{"compound": "rearranged configuration of the OH-covered amorphous SiO2 surface after exchange of 2.8 OH groups per nm² for Cl", "system": "1.45 nm² surface cell", "method": "r²SCAN+rVV10", "remark": "a rebuilt layer, which a real surface needn't reach; one patch of a glass that a learned potential made", "mean net atomic charge (Bader) of added Cl with 1 Si neighbors [e]": -0.78, "average Cl–Si bond length of added Cl bonded to 1 Si [Å]": 2.013}
{"compound": "interstitial O in amorphous InGaZnO4", "system": "at a site where it rests at charge 0 as a peroxide ion, with O bonded to Ga at 2.00 Å, Zn at 2.28 Å, and O bonded to Ga at 1.93 Å, Zn at 2.14 Å, In at 2.43 Å", "method": "HSE", "remark": "a learned potential made the glass; not checked against measurements, and a related check on crystals missed; the RPA puts such levels lower in energy; one site in one model; includes a lasting rearrangement of the glass", "Ec − ε(2−/0) [eV]": 0.83}